Simulation summary

According to r2SCAN, AsCu2O4 [#121] has a net magnetic moment μ of 0.14 μB/atom.
At the r2SCAN level, CdO6Pt3 [#65] shows a D_calc of 11.22 g/cm³ and a formation energy ΔEcp relative to the most competing phases of -77 meV atom⁻¹.
At the LDA level, MoO6Ra2Sr [#87] (compare: mixture) shows a V0 (LDA) of 15.49 A^3/atom and a LDA-calculated formation enthalpy ΔHf at 0 K of -2.925 eV atom⁻¹.
At the PBE level, BeO2Zn [#33] shows a modulus of rigidity of 82 GPa and a tensile modulus of 211 GPa.
According to r2SCAN linear response, O3-LiO2V has a Curie-Weiss temperature from linear response of -177 K. Experiment gives it a Curie-Weiss temperature of -1800 K (fit above 500 K transition, paramagnetic phase).
At the DD-r2SCANH with spin-orbit coupling level, AsCuNa2 [#63] shows a calculated energy band gap of 1.38 eV.
According to HSE06, Br2Cl2Nb [#8] has a calculated energy band gap of 1.90 eV.
According to PBE, AuKO [#139] has a cell volume per atom of 22.8 A^3/atom.